Calculated properties

Crystal  Symmetry  Case  Theory  Remark  Result
Al(CH3)F2(ads) → AlF2(ads) + CH3(ads) on Mo(321)  -  -  rev-vdW-DF2  this method missed its lab check  barrier height from the adsorbed reactant to the transition state 0.09 eV; ETS relative to the gas-phase reactant -2.31 eV
gaseous C2F2  -  name: difluoroacetylene  ωB97M-V without VV10//ωB97X-D3(BJ)  -  μ 0.00 D; mean static electronic polarizability ⟨α⟩ 3.61 Å³
amorphous InGaZnO4  -  reaction Zn-O + HF → Zn-F + H-O of one molecule with one Zn-O bond, at one 1.99 Å bond picked as typical, with the attacked Zn bonded to 4 O, and the leaving O to 3 Zn and 1 In at angles of 107°, 108° and 126° to the bond  PBE0-D3(BJ) on r²SCAN+rVV10 geometries  a learned potential made the glass  calculated zone-centre energy gap of the cell prior to the molecule's arrival 3.24 eV
Al3Nb  #139  Al-Nb divacancy, D022 structure  DFT-PBEsol  not checked against measurements  binding energy for Al vacancy and Nb vacancy (positive = bound) 0.24 eV
Hf2Pd2In  #127  -  DFT-PBEsol  not checked against measurements; the lattice has imaginary phonons at 295 K in one or more functionals  (ρ₀λ)_a, constant mean free path 31.8 ×10⁻¹⁶ Ω m²; c-axis ρ₀λ figure of merit in the constant-mean-free-path approximation 8.10 ×10⁻¹⁶ Ω m²; product of bulk resistivity and electron mean free path, averaged over current directions, with constant mean free path 16.1 ×10⁻¹⁶ Ω m²
H2S adsorbed on Ge(100)-(2×1), with one OH and one H on each dimer, and every OH on the same side of the row  -  coverage 0.78 per nm², intact  r²SCAN+rVV10  -  q_ads (Bader, net) 0.01 e; change in vacuum level on adsorption 0.24 eV
fragmentation of a free Co(SiH3) molecule into Co⁺ + SiH3⁻ by inelastic electron scattering  -  -  CCSD(T)//ωB97X-D3(BJ)  not checked against measurements  minimum energy thermochemically required for the reaction at 0 K 8.59 eV
unsupported (0001) slab of corundum-type α-Al2O3 (space group R-3c) containing 4 cation layers  -  indexed on a 4.8 × 4.8 × 13.0 Å cell, bare  r²SCAN+rVV10  not checked against measurements  average Bader charge per cation in cation layer 1 from each surface, both sides averaged 2.48 e; average Bader charge per cation in cation layer 2 from each surface, both sides averaged 2.52 e
a-In–Ga–Zn–O with cation ratio In:Ga:Zn = 2:1:3  -  O atom (bonded to 2 In and 1 Ga; 2.96 Å from the defect) at an O vacancy holding one H (charge +1; as H on metal; the missing O was bonded to 2 In, 1 Ga and 1 Zn; nearest metals In at 2.1 Å, In at 2.3 Å, Ga at 2.3 Å, Zn at 3.0 Å and Zn at 3.4 Å)  DFT (r2SCAN)  such values missed their lab check; a learned potential made the glass  ¹⁷O NMR quadrupolar coupling parameter C_Q -5.11 MHz; η (EFG) 0.76
N_O with added H near the a-Al2O3/a-InGaZn4O7 interface  -  6.4 Å into the amorphous InGaZn4O7 from interface 1  hybrid DFT (HSE06)  one site in one model; shallow levels aren't counted; includes a wider rearrangement of the stack; its depth differs with its charge  equilibrium charge state for EF = E_VBM of a-InGaZn4O7 4 e; equilibrium charge state at EF = EC in a-InGaZn4O7 0.00 e
bilayer of a-Al2O3 on top of a-InGaZnO4  -  Ga atom (bonded to 3 O at 1.78 to 1.95 Å and 1 N at 1.93 Å; bonded to the added N; 4.1 Å into the amorphous InGaZnO4 from the interface) at an O vacancy with added N (charge +2; spin moment 1 μB; 2.6 Å into the amorphous InGaZnO4 from the interface) in a stack  r²SCAN ΔSCF on HSE06 geometries  atoms' shifts narrowly missed their lab check; one small model of the interface; the mean of any spin-split line; includes a wider rearrangement of the stack; atoms move off their sites  Ga 2p binding energy shift relative to the average inside the defect-free amorphous InGaZnO4 0.23 eV
a-Ga-Zn-O (cation ratio Ga:Zn = 1:5)  -  O atom (of a hydroxyl; neighbours Zn at 1.93 Å (which has 4 O), Zn at 2.06 Å (4 O); H at 0.988 Å; 0.99 Å from the defect) at interstitial H (charge -1; as a hydroxyl; nearest metals Zn at 2.4 Å, Zn at 2.4 Å, Zn at 2.6 Å, Zn at 2.6 Å and Zn at 3.3 Å)  r²SCAN ΔSCF  a learned potential made the glass; it may ionize in a larger cell; metals trap two of the electrons, and in HSE06 such forms are almost never as stable as charge +1; includes a lasting rearrangement of the glass; without the cell's charged background, about 0.2 eV higher per unit of positive charge  O 1s core-level shift (CLS) from the mean O binding energy in the pristine film 0.43 eV